Relaxed structures from a DFT study of Ta on Mo's site at the ⟨100⟩ edge dislocation in Mo (Im-3m)

They can include metastable forms and reference structures, such as a clean host or a free molecule. Learned potentials proposed many of the starting structures, and made any amorphous part.

The defect in the dipole's cell (Mo587Ta), relaxed in PBEsol with the first 380 atoms held:
588
Lattice="33.1361 0 0 0.0801 30.9729 2.2131 0 0 8.8525" pbc="T T T"
Mo 2.434 0.115 2.214
Mo 15.677 0.063 2.215
Mo 5.752 0.269 2.214
Mo 12.323 0.321 2.215
Mo 9.05 0.395 2.215
Mo 17.471 2.063 2.214
Mo 3.99 2.324 2.214
Mo 14.122 2.3 2.215
Mo 7.349 2.524 2.214
Mo 10.694 2.629 2.215
Mo 15.973 4.303 2.215
Mo 5.458 4.538 2.214
Mo 12.685 4.525 2.216
Mo 8.857 4.796 2.215
Mo 11.289 6.626 2.218
Mo 14.548 6.554 2.215
Mo 6.757 6.777 2.215
Mo 13.34 8.846 2.216
Mo 7.712 9.121 2.216
Mo 10.466 9.086 2.216
Mo 14.979 11.032 2.215
Mo 12.019 11.245 2.215
Mo 6.087 11.284 2.215
Mo 9.059 11.44 2.216
Mo 16.539 13.212 2.215
Mo 13.554 13.409 2.215
Mo 4.524 13.46 2.214
Mo 7.526 13.598 2.215
Mo 10.556 13.59 2.215
Mo 18.055 15.391 2.215
Mo 2.993 15.645 2.214
Mo 15.066 15.583 2.214
Mo 6.005 15.781 2.215
Mo 9.036 15.83 2.215
Mo 12.066 15.757 2.214
Mo 19.566 17.566 2.213
Mo 1.456 17.835 2.215
Mo 16.581 17.763 2.214
Mo 13.58 17.935 2.214
Mo 4.477 17.969 2.215
Mo 10.555 18.044 2.214
Mo 7.514 18.054 2.215
Mo 24.062 19.534 2.213
Mo 21.101 19.73 2.213
Mo 27.034 19.691 2.214
Mo 18.141 19.942 2.214
Mo 30.007 19.87 2.215
Mo 33.016 20.023 2.215
Mo 15.141 20.119 2.214
Mo 2.918 20.157 2.215
Mo 12.102 20.246 2.214
Mo 5.977 20.26 2.215
Mo 9.043 20.297 2.214
Mo 22.655 21.888 2.212
Mo 25.409 21.853 2.213
Mo 28.334 22.049 2.214
Mo 19.781 22.128 2.212
Mo 31.36 22.201 2.214
Mo 1.3 22.333 2.214
Mo 16.776 22.287 2.213
Mo 4.4 22.446 2.214
Mo 13.705 22.431 2.213
Mo 7.506 22.517 2.214
Mo 10.61 22.515 2.213
Mo 26.363 24.197 2.214
Mo 21.832 24.349 2.211
Mo 18.573 24.421 2.213
Mo 29.548 24.352 2.214
Mo 32.73 24.48 2.214
Mo 2.761 24.602 2.214
Mo 15.397 24.58 2.213
Mo 5.925 24.702 2.214
Mo 9.081 24.747 2.214
Mo 12.236 24.702 2.214
Mo 24.264 26.178 2.214
Mo 20.435 26.449 2.213
Mo 27.663 26.436 2.214
Mo 30.955 26.588 2.214
Mo 1.064 26.721 2.214
Mo 17.148 26.671 2.214
Mo 4.29 26.847 2.214
Mo 13.915 26.841 2.214
Mo 7.504 26.938 2.214
Mo 10.705 26.945 2.214
Mo 22.427 28.345 2.214
Mo 25.771 28.451 2.214
Mo 29.13 28.65 2.214
Mo 18.998 28.674 2.214
Mo 32.45 28.802 2.214
Mo 2.599 28.945 2.214
Mo 15.65 28.911 2.214
Mo 5.874 29.08 2.214
Mo 12.366 29.101 2.214
Mo 9.124 29.161 2.214
Mo 20.797 30.653 2.214
Mo 17.444 30.911 2.214
Mo 4.091 0.192 4.427
Mo 13.983 0.196 4.428
Mo 7.407 0.346 4.428
Mo 10.68 0.395 4.428
Mo 15.801 2.174 4.428
Mo 5.661 2.414 4.427
Mo 12.339 2.514 4.428
Mo 9 2.595 4.428
Mo 14.342 4.405 4.428
Mo 7.144 4.661 4.428
Mo 10.455 4.899 4.429
Mo 16.128 6.475 4.428
Mo 12.932 6.615 4.43
Mo 5.148 6.69 4.428
Mo 8.415 6.878 4.427
Mo 14.824 8.769 4.429
Mo 11.86 8.926 4.429
Mo 6.259 9.002 4.428
Mo 9.098 9.301 4.43
Mo 16.474 10.94 4.428
Mo 13.495 11.123 4.428
Mo 4.602 11.191 4.428
Mo 7.555 11.398 4.428
Mo 10.557 11.389 4.429
Mo 15.046 13.31 4.428
Mo 6.022 13.54 4.428
Mo 12.062 13.508 4.428
Mo 9.043 13.622 4.428
Mo 16.56 15.487 4.427
Mo 4.498 15.715 4.428
Mo 13.567 15.676 4.427
Mo 7.518 15.821 4.428
Mo 10.553 15.811 4.428
Mo 21.059 17.467 4.427
Mo 18.075 17.664 4.427
Mo 33.089 17.759 4.428
Mo 2.965 17.906 4.428
Mo 15.084 17.856 4.427
Mo 5.994 18.022 4.428
Mo 12.071 18.002 4.427
Mo 9.035 18.062 4.428
Mo 22.563 19.585 4.426
Mo 25.565 19.577 4.427
Mo 28.519 19.783 4.427
Mo 19.626 19.851 4.427
Mo 31.508 19.949 4.428
Mo 16.647 20.034 4.427
Mo 1.396 20.094 4.428
Mo 4.446 20.214 4.428
Mo 13.624 20.189 4.427
Mo 7.51 20.289 4.427
Mo 10.575 20.283 4.427
Mo 24.022 21.673 4.425
Mo 21.261 22.048 4.425
Mo 26.861 21.973 4.427
Mo 29.839 22.131 4.427
Mo 18.297 22.206 4.426
Mo 32.895 22.269 4.428
Mo 2.85 22.392 4.428
Mo 15.249 22.365 4.427
Mo 5.954 22.488 4.427
Mo 9.06 22.527 4.427
Mo 12.161 22.481 4.427
Mo 24.705 24.096 4.428
Mo 27.972 24.284 4.427
Mo 20.189 24.36 4.425
Mo 31.15 24.417 4.427
Mo 1.182 24.542 4.427
Mo 16.993 24.499 4.427
Mo 13.82 24.648 4.426
Mo 4.346 24.657 4.427
Mo 7.506 24.734 4.427
Mo 10.661 24.736 4.427
Mo 22.665 26.076 4.426
Mo 25.977 26.314 4.427
Mo 29.329 26.518 4.427
Mo 18.779 26.569 4.427
Mo 32.583 26.655 4.427
Mo 2.68 26.786 4.427
Mo 15.537 26.76 4.427
Mo 5.898 26.898 4.427
Mo 12.31 26.905 4.427
Mo 9.107 26.956 4.427
Mo 24.12 28.38 4.427
Mo 20.781 28.46 4.426
Mo 27.459 28.56 4.428
Mo 30.798 28.727 4.428
Mo 17.319 28.801 4.427
Mo 0.96 28.874 4.427
Mo 4.24 29.016 4.427
Mo 14.005 29.014 4.428
Mo 7.503 29.132 4.427
Mo 10.745 29.151 4.428
Mo 19.138 30.778 4.427
Mo 2.434 0.115 6.641
Mo 15.677 0.063 6.641
Mo 5.753 0.269 6.64
Mo 12.323 0.321 6.641
Mo 9.05 0.395 6.641
Mo 17.471 2.063 6.641
Mo 3.99 2.324 6.64
Mo 14.122 2.3 6.641
Mo 7.349 2.524 6.641
Mo 10.694 2.629 6.641
Mo 15.973 4.303 6.641
Mo 5.458 4.538 6.64
Mo 12.685 4.525 6.642
Mo 8.857 4.797 6.641
Mo 11.289 6.626 6.643
Mo 14.548 6.554 6.642
Mo 6.757 6.777 6.641
Mo 13.34 8.846 6.643
Mo 7.712 9.121 6.642
Mo 10.466 9.086 6.643
Mo 14.979 11.032 6.641
Mo 12.019 11.245 6.641
Mo 6.087 11.284 6.641
Mo 9.059 11.44 6.642
Mo 16.539 13.212 6.641
Mo 13.554 13.409 6.641
Mo 4.524 13.46 6.64
Mo 7.526 13.598 6.641
Mo 10.556 13.59 6.641
Mo 18.055 15.391 6.641
Mo 2.993 15.645 6.641
Mo 15.066 15.583 6.64
Mo 6.005 15.781 6.641
Mo 9.036 15.83 6.641
Mo 12.066 15.757 6.641
Mo 19.566 17.566 6.64
Mo 1.456 17.835 6.641
Mo 16.581 17.763 6.64
Mo 13.58 17.935 6.64
Mo 4.477 17.969 6.641
Mo 10.555 18.044 6.64
Mo 7.514 18.054 6.641
Mo 24.062 19.534 6.639
Mo 21.101 19.73 6.64
Mo 27.034 19.691 6.64
Mo 18.141 19.942 6.64
Mo 30.007 19.87 6.641
Mo 33.016 20.023 6.641
Mo 15.141 20.119 6.64
Mo 2.918 20.157 6.641
Mo 12.102 20.246 6.64
Mo 5.977 20.26 6.641
Mo 9.043 20.297 6.64
Mo 22.655 21.888 6.638
Mo 25.409 21.853 6.639
Mo 28.334 22.049 6.641
Mo 19.781 22.128 6.638
Mo 31.36 22.201 6.641
Mo 1.3 22.333 6.641
Mo 16.776 22.287 6.639
Mo 4.4 22.446 6.641
Mo 13.705 22.431 6.64
Mo 7.506 22.517 6.64
Mo 10.61 22.515 6.64
Mo 26.363 24.197 6.64
Mo 21.832 24.348 6.638
Mo 18.573 24.421 6.639
Mo 29.548 24.352 6.64
Mo 32.73 24.48 6.64
Mo 2.761 24.602 6.641
Mo 15.397 24.58 6.64
Mo 5.925 24.702 6.64
Mo 9.081 24.747 6.64
Mo 12.236 24.702 6.64
Mo 24.264 26.178 6.64
Mo 20.435 26.449 6.639
Mo 27.662 26.436 6.641
Mo 30.955 26.588 6.64
Mo 1.064 26.721 6.64
Mo 17.148 26.671 6.64
Mo 4.29 26.847 6.64
Mo 13.915 26.841 6.64
Mo 7.504 26.938 6.64
Mo 10.705 26.945 6.64
Mo 22.427 28.345 6.64
Mo 25.771 28.451 6.64
Mo 29.13 28.65 6.641
Mo 18.998 28.674 6.64
Mo 32.45 28.802 6.641
Mo 2.599 28.945 6.64
Mo 15.65 28.911 6.64
Mo 5.874 29.08 6.64
Mo 12.366 29.101 6.641
Mo 9.124 29.161 6.64
Mo 20.797 30.653 6.64
Mo 17.444 30.911 6.64
Mo 4.091 0.192 8.854
Mo 13.983 0.196 8.854
Mo 7.407 0.346 8.854
Mo 10.68 0.395 8.855
Mo 15.801 2.174 8.855
Mo 5.661 2.414 8.854
Mo 12.339 2.514 8.855
Mo 9 2.595 8.855
Mo 14.341 4.405 8.855
Mo 7.144 4.661 8.855
Mo 10.456 4.897 8.856
Mo 16.128 6.475 8.855
Mo 12.932 6.615 8.857
Mo 5.148 6.69 8.855
Mo 8.415 6.878 8.854
Mo 14.824 8.769 8.856
Mo 11.86 8.926 8.856
Mo 6.259 9.002 8.855
Mo 9.098 9.301 8.856
Mo 16.474 10.94 8.855
Mo 13.495 11.123 8.855
Mo 4.602 11.192 8.854
Mo 7.555 11.398 8.854
Mo 10.557 11.389 8.855
Mo 15.046 13.31 8.855
Mo 6.022 13.54 8.855
Mo 12.062 13.508 8.855
Mo 9.043 13.622 8.855
Mo 16.56 15.487 8.854
Mo 4.498 15.715 8.855
Mo 13.567 15.676 8.854
Mo 7.518 15.821 8.855
Mo 10.553 15.811 8.854
Mo 21.059 17.467 8.853
Mo 18.075 17.664 8.854
Mo 33.089 17.759 8.855
Mo 2.965 17.906 8.854
Mo 15.084 17.856 8.854
Mo 5.994 18.022 8.855
Mo 12.071 18.002 8.854
Mo 9.035 18.062 8.854
Mo 22.563 19.585 8.853
Mo 25.565 19.577 8.854
Mo 28.519 19.783 8.854
Mo 19.626 19.851 8.853
Mo 31.508 19.949 8.854
Mo 16.647 20.034 8.854
Mo 1.396 20.094 8.855
Mo 4.446 20.214 8.854
Mo 13.624 20.189 8.854
Mo 7.51 20.289 8.854
Mo 10.575 20.283 8.854
Mo 24.022 21.673 8.852
Mo 21.261 22.048 8.852
Mo 26.862 21.973 8.853
Mo 29.839 22.131 8.854
Mo 18.297 22.206 8.853
Mo 32.895 22.269 8.854
Mo 2.85 22.392 8.854
Mo 15.249 22.365 8.853
Mo 5.954 22.488 8.854
Mo 9.06 22.527 8.854
Mo 12.161 22.481 8.854
Mo 24.705 24.096 8.854
Mo 27.972 24.284 8.854
Mo 20.189 24.36 8.852
Mo 31.15 24.417 8.854
Mo 1.182 24.542 8.854
Mo 16.992 24.499 8.854
Mo 13.82 24.648 8.853
Mo 4.346 24.657 8.854
Mo 7.506 24.734 8.854
Mo 10.661 24.736 8.853
Mo 22.666 26.076 8.853
Mo 25.977 26.314 8.854
Mo 29.329 26.518 8.854
Mo 18.779 26.569 8.853
Mo 32.583 26.655 8.854
Mo 2.68 26.786 8.854
Mo 15.537 26.76 8.854
Mo 5.898 26.898 8.854
Mo 12.31 26.905 8.854
Mo 9.107 26.956 8.854
Mo 24.121 28.38 8.854
Mo 20.781 28.46 8.853
Mo 27.459 28.56 8.855
Mo 30.798 28.727 8.854
Mo 17.319 28.801 8.854
Mo 0.96 28.874 8.854
Mo 4.24 29.016 8.854
Mo 14.005 29.014 8.854
Mo 7.503 29.132 8.854
Mo 10.745 29.151 8.854
Mo 19.138 30.778 8.854
Mo 23.996 1.813 2.215
Mo 20.754 1.872 2.214
Mo 27.247 1.891 2.215
Mo 30.522 2.028 2.215
Mo 0.671 2.171 2.214
Mo 22.415 4.028 2.216
Mo 25.616 4.03 2.213
Mo 19.205 4.133 2.215
Mo 28.831 4.123 2.213
Mo 32.057 4.252 2.215
Mo 2.167 4.386 2.215
Mo 24.036 6.225 2.213
Mo 20.882 6.272 2.215
Mo 27.195 6.268 2.213
Mo 17.723 6.394 2.215
Mo 30.363 6.37 2.212
Mo 0.392 6.494 2.215
Mo 3.573 6.622 2.215
Mo 19.413 8.543 2.216
Mo 22.504 8.459 2.218
Mo 25.602 8.458 2.199
Mo 28.733 8.53 2.199
Mo 31.827 8.642 2.217
Mo 16.343 8.687 2.215
Mo 1.763 8.773 2.215
Mo 4.788 8.926 2.214
Mo 21.016 10.729 2.216
Mo 24.074 10.68 2.212
Mo 27.144 10.721 2.213
Mo 30.206 10.82 2.212
Mo 17.979 10.856 2.215
Mo 0.106 10.952 2.214
Mo 3.114 11.105 2.214
Mo 22.565 12.931 2.215
Mo 25.606 12.926 2.212
Mo 19.54 13.04 2.215
Mo 28.644 13.011 2.212
Mo 31.665 13.14 2.215
Mo 1.532 13.296 2.215
Mo 24.084 15.145 2.215
Mo 21.054 15.218 2.214
Mo 27.115 15.197 2.214
Mo 30.128 15.33 2.215
Mo 33.129 15.488 2.215
Mo 22.564 17.385 2.213
Mo 25.594 17.378 2.214
Mo 28.597 17.516 2.215
Mo 31.589 17.681 2.215
Mo 24.07 30.579 2.214
Mo 27.368 30.704 2.215
Mo 30.688 30.858 2.215
Mo 0.778 0.037 4.427
Mo 22.373 1.821 4.428
Mo 25.617 1.84 4.428
Mo 19.114 1.96 4.427
Mo 28.882 1.956 4.428
Mo 32.163 2.098 4.428
Mo 2.324 2.246 4.427
Mo 24.014 4.018 4.428
Mo 20.811 4.068 4.428
Mo 27.222 4.07 4.428
Mo 17.583 4.214 4.428
Mo 30.44 4.188 4.428
Mo 0.538 4.319 4.428
Mo 3.791 4.456 4.427
Mo 22.453 6.237 4.429
Mo 25.602 6.223 4.429
Mo 19.299 6.325 4.429
Mo 28.789 6.3 4.428
Mo 31.944 6.431 4.428
Mo 1.972 6.557 4.428
Mo 24.054 8.447 4.428
Mo 20.956 8.493 4.429
Ta 27.167 8.486 4.429
Mo 17.871 8.609 4.429
Mo 30.277 8.583 4.427
Mo 0.229 8.705 4.428
Mo 3.282 8.844 4.428
Mo 22.54 10.693 4.428
Mo 25.599 10.704 4.428
Mo 19.494 10.786 4.428
Mo 28.685 10.779 4.428
Mo 31.731 10.882 4.428
Mo 1.615 11.026 4.428
Mo 24.086 12.912 4.428
Mo 21.05 12.973 4.428
Mo 27.127 12.96 4.428
Mo 18.036 13.118 4.428
Mo 30.155 13.067 4.428
Mo 0.031 13.216 4.427
Mo 3.028 13.378 4.427
Mo 22.566 15.166 4.427
Mo 25.602 15.155 4.427
Mo 19.553 15.299 4.428
Mo 28.623 15.261 4.427
Mo 31.629 15.409 4.428
Mo 1.493 15.568 4.428
Mo 24.077 17.354 4.427
Mo 27.098 17.435 4.427
Mo 30.093 17.597 4.428
Mo 22.44 30.578 4.427
Mo 25.713 30.626 4.428
Mo 29.03 30.78 4.428
Mo 32.344 30.935 4.428
Mo 23.996 1.813 6.64
Mo 20.754 1.872 6.641
Mo 27.247 1.892 6.641
Mo 30.522 2.028 6.641
Mo 0.671 2.171 6.641
Mo 22.415 4.028 6.641
Mo 25.616 4.03 6.644
Mo 19.205 4.133 6.641
Mo 28.831 4.123 6.643
Mo 32.057 4.252 6.641
Mo 2.167 4.386 6.641
Mo 24.035 6.224 6.645
Mo 20.882 6.272 6.641
Mo 27.196 6.268 6.644
Mo 17.723 6.394 6.642
Mo 30.363 6.37 6.644
Mo 0.392 6.494 6.641
Mo 3.573 6.622 6.641
Mo 19.413 8.543 6.642
Mo 22.504 8.459 6.641
Mo 31.827 8.642 6.64
Mo 16.343 8.687 6.642
Mo 1.763 8.773 6.64
Mo 4.788 8.926 6.641
Mo 21.016 10.729 6.641
Mo 24.074 10.68 6.644
Mo 27.144 10.721 6.643
Mo 30.206 10.821 6.644
Mo 17.979 10.856 6.642
Mo 0.106 10.952 6.64
Mo 3.114 11.105 6.641
Mo 22.565 12.931 6.641
Mo 25.606 12.926 6.643
Mo 19.54 13.04 6.641
Mo 28.644 13.011 6.643
Mo 31.665 13.14 6.64
Mo 1.532 13.296 6.641
Mo 24.084 15.145 6.64
Mo 21.054 15.218 6.641
Mo 27.115 15.196 6.64
Mo 30.128 15.33 6.64
Mo 33.129 15.488 6.641
Mo 22.564 17.385 6.64
Mo 25.594 17.378 6.64
Mo 28.597 17.516 6.641
Mo 31.589 17.681 6.641
Mo 24.07 30.579 6.641
Mo 27.368 30.704 6.641
Mo 30.687 30.858 6.641
Mo 25.602 8.458 6.659
Mo 28.733 8.53 6.658
Mo 0.779 0.037 8.854
Mo 22.374 1.822 8.854
Mo 25.617 1.839 8.854
Mo 19.115 1.96 8.854
Mo 28.882 1.955 8.854
Mo 32.162 2.099 8.854
Mo 2.323 2.247 8.854
Mo 24.012 4.015 8.855
Mo 20.81 4.068 8.854
Mo 27.222 4.071 8.855
Mo 17.583 4.214 8.854
Mo 30.441 4.186 8.854
Mo 0.539 4.319 8.854
Mo 3.792 4.456 8.854
Mo 22.458 6.238 8.855
Mo 25.614 6.233 8.855
Mo 19.299 6.326 8.855
Mo 28.775 6.311 8.854
Mo 31.939 6.432 8.855
Mo 1.972 6.557 8.854
Mo 24.061 8.447 8.856
Mo 20.96 8.493 8.855
Mo 27.167 8.487 8.855
Mo 17.872 8.609 8.855
Mo 30.27 8.583 8.855
Mo 0.225 8.705 8.854
Mo 3.282 8.844 8.854
Mo 22.545 10.691 8.855
Mo 25.61 10.693 8.855
Mo 19.495 10.786 8.855
Mo 28.675 10.768 8.854
Mo 31.726 10.881 8.854
Mo 1.614 11.026 8.854
Mo 24.084 12.914 8.854
Mo 21.049 12.973 8.854
Mo 27.127 12.958 8.854
Mo 18.036 13.118 8.854
Mo 30.157 13.07 8.854
Mo 0.032 13.217 8.854
Mo 3.028 13.378 8.853
Mo 22.567 15.165 8.854
Mo 25.602 15.157 8.854
Mo 19.553 15.299 8.854
Mo 28.623 15.263 8.854
Mo 31.629 15.409 8.854
Mo 1.493 15.567 8.854
Mo 24.077 17.353 8.853
Mo 27.098 17.436 8.853
Mo 30.093 17.597 8.855
Mo 22.44 30.578 8.854
Mo 25.713 30.626 8.854
Mo 29.03 30.78 8.854
Mo 32.344 30.935 8.854

The defect in the perfect supercell (Mo251Ta), relaxed in PBEsol with the first 46 atoms held:
252
Lattice="21.9088 0 0 10.9544 19.9182 0 0 0 8.8525" pbc="T T T"
Mo 10.954 2.213 0
Mo 10.954 6.639 0
Mo 9.39 8.853 0
Mo 12.519 8.853 0
Mo 15.649 8.853 0
Mo 20.344 11.066 0
Mo 23.474 11.066 0
Mo 26.604 11.066 0
Mo 21.909 13.279 0
Mo 21.909 17.705 0
Mo 10.954 0 2.213
Mo 10.954 4.426 2.213
Mo 9.39 6.639 2.213
Mo 12.519 6.639 2.213
Mo 7.825 8.853 2.213
Mo 10.954 8.853 2.213
Mo 14.084 8.853 2.213
Mo 18.779 11.066 2.213
Mo 21.909 11.066 2.213
Mo 25.039 11.066 2.213
Mo 20.344 13.279 2.213
Mo 23.474 13.279 2.213
Mo 21.909 15.492 2.213
Mo 10.954 2.213 4.426
Mo 10.954 6.639 4.426
Mo 9.39 8.853 4.426
Mo 12.519 8.853 4.426
Mo 15.649 8.853 4.426
Mo 20.344 11.066 4.426
Mo 23.474 11.066 4.426
Mo 26.604 11.066 4.426
Mo 21.909 13.279 4.426
Mo 21.909 17.705 4.426
Mo 10.954 0 6.639
Mo 10.954 4.426 6.639
Mo 9.39 6.639 6.639
Mo 12.519 6.639 6.639
Mo 7.825 8.853 6.639
Mo 10.954 8.853 6.639
Mo 14.084 8.853 6.639
Mo 18.779 11.066 6.639
Mo 21.909 11.066 6.639
Mo 25.039 11.066 6.639
Mo 20.344 13.279 6.639
Mo 23.474 13.279 6.639
Mo 21.909 15.492 6.639
Ta 0 0.001 -0.001
Mo 3.136 0 -0.001
Mo 6.263 0 0
Mo 9.39 0 0
Mo 12.518 0 0
Mo 15.646 0 -0.001
Mo 18.773 0 0
Mo 1.577 2.231 0
Mo 4.7 2.215 -0.001
Mo 7.826 2.214 0
Mo 14.082 2.214 0
Mo 17.208 2.215 0
Mo 20.331 2.232 0
Mo 3.13 4.426 0
Mo 6.26 4.427 0
Mo 9.389 4.426 0
Mo 12.519 4.426 0
Mo 15.649 4.427 0
Mo 18.779 4.426 0
Mo 21.909 4.433 -0.001
Mo 4.697 6.642 0
Mo 7.826 6.64 0
Mo 14.083 6.641 0
Mo 17.212 6.642 0
Mo 20.343 6.642 -0.001
Mo 23.474 6.642 0
Mo 6.26 8.852 0
Mo 18.779 8.854 0
Mo 21.909 8.854 0
Mo 25.039 8.854 0
Mo 7.825 11.066 0
Mo 10.954 11.065 0
Mo 14.084 11.065 0
Mo 17.214 11.066 0
Mo 9.389 13.277 0
Mo 12.52 13.277 0
Mo 15.65 13.277 0
Mo 18.78 13.278 0
Mo 25.038 13.278 0
Mo 28.167 13.277 0
Mo 10.954 15.486 0
Mo 14.084 15.493 0
Mo 17.214 15.492 0
Mo 20.344 15.492 0
Mo 23.474 15.492 0
Mo 26.604 15.492 0
Mo 29.733 15.493 -0.001
Mo 12.532 17.688 0
Mo 15.655 17.704 -0.001
Mo 18.781 17.704 0
Mo 25.037 17.705 0
Mo 28.163 17.704 0
Mo 31.286 17.688 0
Mo 1.577 0 2.229
Mo 4.701 0 2.211
Mo 7.827 0 2.212
Mo 14.082 0 2.213
Mo 17.208 0 2.212
Mo 20.331 0 2.23
Mo 3.133 2.216 2.216
Mo 6.261 2.214 2.213
Mo 9.39 2.213 2.213
Mo 12.518 2.213 2.213
Mo 15.647 2.214 2.213
Mo 18.775 2.216 2.216
Mo 21.908 2.218 2.215
Mo 4.696 4.428 2.213
Mo 7.825 4.427 2.213
Mo 14.083 4.427 2.213
Mo 17.213 4.428 2.213
Mo 20.343 4.432 2.215
Mo 23.474 4.432 2.215
Mo 6.26 6.64 2.213
Mo 15.649 6.64 2.213
Mo 18.779 6.64 2.212
Mo 21.909 6.642 2.213
Mo 25.039 6.64 2.213
Mo 17.213 8.854 2.213
Mo 20.344 8.854 2.213
Mo 23.474 8.854 2.213
Mo 26.604 8.854 2.213
Mo 6.259 11.064 2.213
Mo 9.389 11.065 2.213
Mo 12.52 11.065 2.213
Mo 15.65 11.065 2.213
Mo 7.824 13.279 2.212
Mo 10.955 13.277 2.213
Mo 14.085 13.279 2.212
Mo 17.215 13.279 2.213
Mo 26.603 13.279 2.213
Mo 9.389 15.487 2.215
Mo 12.52 15.486 2.215
Mo 15.65 15.491 2.213
Mo 18.78 15.492 2.213
Mo 25.038 15.492 2.213
Mo 28.167 15.491 2.212
Mo 10.954 17.7 2.215
Mo 14.088 17.703 2.215
Mo 17.215 17.705 2.213
Mo 20.345 17.705 2.213
Mo 23.473 17.705 2.213
Mo 26.602 17.705 2.212
Mo 29.73 17.702 2.215
Mo 0 0.001 4.426
Mo 3.129 0.001 4.426
Mo 6.26 0 4.426
Mo 9.39 0 4.426
Mo 12.518 0 4.426
Mo 15.649 0 4.426
Mo 18.78 0 4.426
Mo 1.565 2.221 4.426
Mo 4.696 2.214 4.426
Mo 7.826 2.214 4.426
Mo 14.083 2.214 4.426
Mo 17.213 2.214 4.426
Mo 20.343 2.221 4.426
Mo 3.131 4.429 4.426
Mo 6.26 4.427 4.426
Mo 9.389 4.426 4.426
Mo 12.519 4.426 4.426
Mo 15.648 4.427 4.426
Mo 18.778 4.429 4.426
Mo 21.909 4.432 4.426
Mo 4.696 6.641 4.426
Mo 7.825 6.64 4.426
Mo 14.084 6.64 4.426
Mo 17.213 6.641 4.426
Mo 20.343 6.643 4.426
Mo 23.474 6.643 4.426
Mo 6.26 8.853 4.426
Mo 18.778 8.854 4.426
Mo 21.909 8.854 4.426
Mo 25.039 8.853 4.426
Mo 7.824 11.066 4.426
Mo 10.954 11.065 4.426
Mo 14.085 11.065 4.426
Mo 17.214 11.066 4.426
Mo 9.389 13.276 4.426
Mo 12.52 13.276 4.426
Mo 15.65 13.278 4.426
Mo 18.779 13.279 4.426
Mo 25.039 13.279 4.426
Mo 28.168 13.277 4.426
Mo 10.955 15.487 4.426
Mo 14.085 15.49 4.426
Mo 17.215 15.492 4.426
Mo 20.344 15.492 4.426
Mo 23.474 15.492 4.426
Mo 26.603 15.492 4.426
Mo 29.733 15.49 4.426
Mo 12.52 17.698 4.425
Mo 15.65 17.705 4.426
Mo 18.78 17.705 4.426
Mo 25.037 17.705 4.426
Mo 28.167 17.705 4.426
Mo 31.298 17.698 4.426
Mo 1.578 0.001 6.622
Mo 4.701 0 6.64
Mo 7.827 0 6.639
Mo 14.082 0 6.64
Mo 17.208 0 6.641
Mo 20.332 0.001 6.622
Mo 3.134 2.217 6.636
Mo 6.261 2.214 6.639
Mo 9.39 2.213 6.639
Mo 12.518 2.214 6.639
Mo 15.648 2.214 6.639
Mo 18.775 2.216 6.636
Mo 21.909 2.219 6.636
Mo 4.696 4.428 6.639
Mo 7.825 4.427 6.639
Mo 14.083 4.427 6.639
Mo 17.213 4.428 6.639
Mo 20.343 4.433 6.637
Mo 23.475 4.432 6.637
Mo 6.26 6.64 6.639
Mo 15.649 6.64 6.639
Mo 18.778 6.641 6.64
Mo 21.909 6.642 6.639
Mo 25.039 6.641 6.64
Mo 17.213 8.854 6.639
Mo 20.344 8.854 6.639
Mo 23.474 8.854 6.639
Mo 26.605 8.854 6.639
Mo 6.259 11.065 6.639
Mo 9.389 11.065 6.639
Mo 12.52 11.065 6.639
Mo 15.65 11.065 6.639
Mo 7.824 13.279 6.639
Mo 10.954 13.277 6.639
Mo 14.085 13.279 6.64
Mo 17.214 13.279 6.639
Mo 26.603 13.279 6.639
Mo 9.389 15.487 6.637
Mo 12.52 15.487 6.637
Mo 15.65 15.491 6.639
Mo 18.78 15.492 6.639
Mo 25.038 15.492 6.639
Mo 28.168 15.491 6.639
Mo 10.954 17.701 6.636
Mo 14.088 17.703 6.636
Mo 17.216 17.705 6.639
Mo 20.345 17.705 6.639
Mo 23.473 17.705 6.639
Mo 26.602 17.705 6.639
Mo 29.73 17.703 6.636
